Simulation summary

Li in solid solution in scandium trialuminide in #221 (chemical-potential range limited by precipitation of the pure elements or by vacancies forming spontaneously, without other compounds as competing phases) was studied in RPBE on r2SCAN geometries (remark: the same calculation in r2SCAN missed its lab check), where its Al-rich equilibrium activation enthalpy of diffusion via V_Al, with its most stable site as the zero of energy equals 2.89 eV and its equilibrium activation energy for diffusion by the Al vacancy mechanism, relative to its most stable site (Sc-rich limit) equals 1.81 eV.
Dissolved Mn in TiAl3 in I4/mmm (rich limits set by the pure elements or spontaneous vacancies, ignoring other compounds) was studied in PBEsol on r2SCAN geometries (remark: the same calculation in r2SCAN missed its lab check; this route is in doubt), where its equilibrium activation energy for diffusion by the Al vacancy mechanism, relative to its most stable site (Ti-rich limit) equals 2.75 eV and its Al-rich equilibrium activation enthalpy of diffusion via V_Al, with its most stable site as the zero of energy equals 4.88 eV.